Computed values

Q: What does EAM (force field) give for CoAl5 (P4/mmm)?
A: The lowest optical phonon at the zone centre (negative if imaginary) is 85.49 cm⁻¹.

Task: estimate the PET-OMat-S (machine-learned potential) result for MnFeGa4O8 (F-43m) (remark: not the ground state).
Answer: lowest optical phonon at the zone centre (negative if imaginary) 126.2 cm⁻¹

Q: What does GGA-PBEsol give for cubic perovskite CsHgF$_{3}$ (Pm$\bar{3}$m, #221) (+2.4% biaxial (001) strain at constant perpendicular cell length)?
A: The lowest optical phonon at the zone centre (negative if imaginary) is 47.05 cm⁻¹ and the mean electronic relative permittivity is 3.307.

Task: estimate the PBE+D3(BJ) result for trigonal ordered In$_{0.25}$Ga$_{0.75}$Se$_{0.75}$S$_{0.25}$ (P3m1, #156).
Answer: lowest optical phonon at the zone centre (negative if imaginary) 20.50 cm⁻¹

Q: What does GGA-PBEsol give for rhombohedral Zn$_{2}$HfSnO$_{6}$ (R3, #146)?
A: The lowest optical phonon at the zone centre (negative if imaginary) is 82.11 cm⁻¹, the mean electronic relative permittivity is 4.683, the long-wavelength refractive index (mean over directions) is 2.164 and the birefringence (extraordinary less ordinary index) is -0.035.

Task: estimate the vdW-DF-cx result for hexagonal graphite (C).
Answer: lowest optical phonon at the zone centre (negative if imaginary) 59.69 cm⁻¹

Q: What does GFN1-xTB (tight binding) give for hexagonal SnMo$_{3}$S$_{8}$ (P$\bar{6}$m2, #187) (remark: doubtful: it relaxed to a cell whose proportions differ from the given one's by over 8%)?
A: The lowest optical phonon at the zone centre (negative if imaginary) is 11.74 cm⁻¹.

In the lab, BaTiO3 (P4mm) shows an electronic permittivity of 5.76 (approximate, square of visible refractive index 2.4), a refractive index of 2.4 (perovskite) and a size of the birefringence of 0.056 (single crystal, at 546 nm, 298 K).
Task: estimate the GGA-PBEsol result for tetragonal BaTiO$_{3}$.
Answer: lowest optical phonon at the zone centre (negative if imaginary) -117.3 cm⁻¹, mean electronic relative permittivity 6.207, long-wavelength refractive index (mean over directions) 2.491 and birefringence (extraordinary less ordinary index) -0.160